Within DFT (PBEsol), an Au$_2$AgZn$_4$(10$\bar{1}$1) slab (R$\bar{3}$m) (11.1 Å thin film) is found to have a DOS within ~0.2 eV of E$_F$ of 0.304 states/eV per atom.

Ag$_4$Sc$_4$CdIn$_3$Al$_4$ (Immm) was studied in r2SCAN-L (remark: doubtful: it includes the strain energy of another functional's geometry), where its ΔH$_{mix}$ relative to AgScInAl (Pmmm) and AgScCdAl (Pmmm) equals 0.529 meV/atom.

CaAuMg2Ga (Fmm2) was studied in r2SCAN+SOC, where its DOS within ~0.4 eV of E$_F$ equals 0.517 states/eV per atom.

Within DFT (r2SCAN), $\mathrm{V_{Ni}}^{0}$ (site 1 of 4) in PtNi$_4$CuAl$_6$ (P4mm) (supercell of 24 atoms) is found to have a DOS within ~0.4 eV of E$_F$ of 0.344 states/eV per atom.

Within DFT (PBEsol), MoRu6Al5 (Immm) is found to have a DOS within ~0.4 eV of E$_F$ of 0.543 states/eV per atom, a polycrystalline shear modulus in the Voigt-Reuss-Hill approximation of 116.8 GPa, a Young's modulus E in the Hill approximation of 300.8 GPa, a Poisson's ratio (Hill) of 0.288, a longitudinal wave velocity of the polycrystalline aggregate of 6.733 km s⁻¹ and an aggregate shear-wave velocity V$_S$ of 3.676 km s⁻¹.

a Rb$_4$BeP$_2$(11$\bar{2}$0) slab (R$\bar{3}$m) (8.6 Å thin film) was studied in DFT (r2SCAN), where its ionization potential equals 2.50 eV.

Within DFT (r2SCAN), $\mathrm{V_{Ga}}^{0}$ (site 3 of 3) in Y$_2$Pt$_3$ZnGa$_4$ (P$\bar{4}$m2) (30-atom simulation cell, with respect to the elemental phases) is found to have a formation energy of 1.70 eV.

Within optB88-vdW, an Au$_2$ZnAl$_2$(010) slab (Pmmn) (10.8 Å thin film) (remark: doubtful) is found to have a DOS within ~0.2 eV of E$_F$ of 0.268 states/eV per atom.

Y$_6$PbGeC$_2$ (Fm$\bar{3}$m) was studied in DFT (r2SCAN), where its cell volume per atom equals 23.0 Å³/atom.

a Li$_3$CuCl$_4$(11$\bar{2}$0) slab (R3m) (3.8 Å thin film) was studied in HLE16, where its ionization potential equals 7.79 eV.

Within DFT (r2SCAN), HfTi7N4 (Imm2) is found to have a calculated energy gap of 0.00 eV.

an YbFe$_2$(10$\bar{1}$0) slab (P6$_3$/mmc) (4.3 Å thin film) was studied in DFT (r2SCAN) (remark: doubtful: it includes the strain energy of another functional's geometry), where its surface formation energy equals 0.70 J/m^2.

Within DFT (r2SCAN), $\mathrm{V_{Si}}^{0}$ (site 3 of 9) in SnGe$_2$Si$_{13}$ (Cm) (32-atom simulation cell, with respect to the elemental phases) (remark: doubtful: it includes the strain energy of another functional's geometry) is found to have a formation energy of 3.45 eV.

$\mathrm{Bi_{Ge}}$ (site 1 of 5) in Sn$_3$Si$_5$C$_3$Ge$_5$ (Pm) (site fraction 1/10) was studied in PBEsol+D3, where its DOS within ~0.4 eV of E$_F$ equals 0.153 states/eV per atom.

CoZnSb (F-43m) was studied in DFT-LDA, where its DOS within ~0.4 eV of E$_F$ equals 0.779 states/eV per atom.

$\mathrm{Co_{Li}}$ in LiCa$_2$NTe (P4/mmm) (site fraction 1/6) was studied in MS1 (remark: doubtful: it includes the strain energy of another functional's geometry), where its ΔE$_{sub}$ equals 1.12 eV.

A two-dimensional structure of MgSnGe$_2$O$_6$ (R3) (1 ML) was studied in DFT (PBEsol) (remark: doubtful), where its EA equals 2.35 eV.

Within DFT (PBEsol), Ca$_4$La (R$\bar{3}$m) is found to have a bulk elastic modulus of 20 GPa.

TaRhNiZn (I$\bar{4}$m2) was studied in HISS, where its calculated energy gap equals 0.00 eV.

Within DFT (r2SCAN), $\mathrm{N_{i}}^{0}$ in Sc$_3$Zr (C2/m) (supercell of 32 atoms) is found to have a DOS within ~0.4 eV of E$_F$ of 1.414 states/eV per atom.

Within DFT (r2SCAN), the (101) surface of Ba5Sr4Mg (P4/mmm) (12.9 Å film) is found to have a WF of 2.39 eV.

LaZnSi (P63/mmc) was studied in hybrid DFT (HSE06), where its DOS within ~0.4 eV of E$_F$ equals 0.502 states/eV per atom.

Within DFT (r2SCAN), $\mathrm{Zn_{Al}}$ (next to 1 Ni and 7 Ru) in Ru$_6$NiAl$_7$ (R$\bar{3}$) (site fraction 1/14) is found to have a ΔE$_{sub}$ of 1.71 eV.

$\mathrm{Pd_{Ag}}$ in NiAgCu$_2$In$_2$ (P3m1) (site fraction 1/6) was studied in r2SCAN+SOC, where its ΔE$_{sub}$ equals -0.81 eV.

$\mathrm{La_{Ni}}^{0}$ (site 3 of 3) in La$_2$Ni$_4$GaSi$_3$ (P$\bar{4}$m2) (supercell of 30 atoms) was studied in DFT (r2SCAN), where its avg. 1NN radial relaxation around the defect (+ outward, − inward) equals 0.406 Å and its maximum displacement of a host atom from its unrelaxed position equals 0.498 Å.

TiTaAl (P6$_3$/mmc) was studied in r2SCAN+rVV10, where its cell volume per atom equals 16.4 Å³/atom.

Within DFT (r2SCAN), Sc$_2$Mn$_3$ZnCd$_3$ (Cm) is found to have a DOS within ~0.4 eV of E$_F$ of 0.641 states/eV per atom.

a ZnVO$_3$(001) slab (P$\bar{1}$) (5.0 Å thin film) was studied in MS1, where its ionization potential equals 5.44 eV.

$\mathrm{Bi_{Sn}}$ in Al$_2$SnWO$_8$ (Cm) (site fraction 1/4) was studied in r2SCAN+D3(BJ)-ATM, where its ΔE$_{sub}$ equals 3.29 eV.

Within r2SCAN+D3(BJ), $\mathrm{Br_{S}}$ (site 3 of 7) in TaW$_3$S$_7$Te (P1) (site fraction 1/14) is found to have a lattice constant a of 3.258 Å, a length of lattice vector b of 5.624 Å, a c of 13.10 Å, a mean dopant-site bond length (CN = 3) of 2.613 Å and a volumetric strain based on volume per atom of 1.117 %.

Within MS-PBEl, a Mg$_3$Ir$_2$Ag(110) slab (P4/mmm) (6.7 Å thin film) (remark: doubtful: it includes the strain energy of another functional's geometry) is found to have a surface formation energy of 1.62 J/m^2.

$\mathrm{Mo_{Mn}}$ in MnAg$_3$Se$_4$ (I$\bar{4}$2m) (site fraction 1/4) was studied in r2SCAN+rVV10, where its DOS within ~0.4 eV of E$_F$ equals 0.489 states/eV per atom, its spin polarisation of the electronic states near the Fermi level equals 42.54 %, its total magnetic moment per cell equals 7.209 μB and its max. atomic spin moment m$_s$ equals 3.622 μB.